{"compound": "AlN(10-10), with one OH on each top Al and one H on each top N", "system": "band of the bend of NH bonded to three Al (the higher in wavenumber of 2 such; one mode per cell) at the reacting site before the step O-H* + MoO2Cl2 → O-MoO2Cl* + HCl, 0.9 nm² cell", "method": "GGA-PBEsol", "harmonic wavenumber [cm-1]": 999}
{"compound": "wurtzite ZnO", "space_group": "P63mc", "system": "N on O's site next to N on O's site, charge -1, Cs symmetry, local vibrational mode: the 2nd highest of 3, shared by the defect's N and N", "method": "r2SCAN meta-GGA", "remark": "its lab check passed, but had no case like this; may lie within the host's longitudinal optical band", "harmonic wavenumber [cm-1]": 603}
{"compound": "(-111) facet of monoclinic HfO2 hydroxylated to 2.3 terminal and 2.3 bridging OH sites per nm²", "system": "band of the bend of OH bonded to three Hf (mixed with the antisymmetric Mo-O stretch of O bonded to Hf and Mo; motion of the slab's own bonds; the lower in wavenumber of 2 such; one mode per cell) at the reacting site after the step O-H* + O-MoO2Cl* → (O)2MoO2* + HCl (earlier: MoO2Cl2 binds at O-H and loses Cl as HCl), supercell cross-section 1.3 nm²", "method": "GGA-PBEsol", "remark": "such values missed their lab check in r2SCAN+rVV10; other bonds also changed, which the equation doesn't show; the product may have lower forms; less sure, as it couples to atoms that were held", "harmonic wavenumber [cm-1]": 641}
{"compound": "4H-SiC(0001) with 1 ML of OH atop the surface Si atoms", "system": "band of the Si-O stretch of OH bonded to Si (the higher in wavenumber of 2 such; one mode per cell), supercell cross-section 1.0 nm²", "method": "rev-vdW-DF2", "remark": "an idealized termination", "harmonic wavenumber [cm-1]": 910}
{"compound": "α-cristobalite SiO2(101) with 4.9 single silanols per nm²", "system": "band of the bend of OH bonded to Si (the highest in wavenumber of 4 such; one mode per cell) at the reacting site after the step O-H* + Si(nPr)(OMe)3 → O-Si(nPr)(OMe)2* + MeOH, 1.6 nm² cell", "method": "rev-vdW-DF2", "remark": "such values missed their lab check in r2SCAN+rVV10; the product may have lower forms", "harmonic wavenumber [cm-1]": 1045}
{"compound": "clean p(2×2)-reconstructed Si(100) surface with asymmetric dimers", "system": "band of the rock of CH3 bonded to Si (the 3rd highest in wavenumber of 3 such; one mode per cell) at the reacting site after the step SiMe3(NMe2) → SiMe3* + NMe2*, supercell cross-section 1.2 nm²", "method": "rev-vdW-DF2", "remark": "the product may have lower forms", "harmonic wavenumber [cm-1]": 669}
{"compound": "a-InGaZnO4 terminated by OH at an areal density of 6.9 nm⁻²", "system": "band of the Ga-O stretch of OH bonded to Ga (the lower in wavenumber of 2 such; one mode per cell) at the reacting site after the step O-ZrCl3* + H2O → O-ZrCl2(OH)* + HCl (earlier: ZrCl4 binds at O-H and loses Cl as HCl), supercell cross-section 1.2 nm²", "method": "rev-vdW-DF2", "remark": "such values missed their lab check in r2SCAN+rVV10; one small patch, and a learned potential made the glass; other bonds also changed, which the equation doesn't show; the product may have lower forms", "harmonic wavenumber [cm-1]": 604}
{"compound": "β-Si3N4(10-10) with 4.5 NH2 and 4.5 NH per nm²", "system": "band of the Si-N stretch of NH2 bonded to Si (mixed with the motion of the slab's own bonds; one mode per cell) at the reacting site after the step N-H* + SiMe3(NMe2) → N-SiMe3* + HNMe2, 1.3 nm² cell", "method": "GGA-PBEsol", "remark": "such values missed their lab check in r2SCAN+rVV10; the product may have lower forms", "harmonic wavenumber [cm-1]": 814}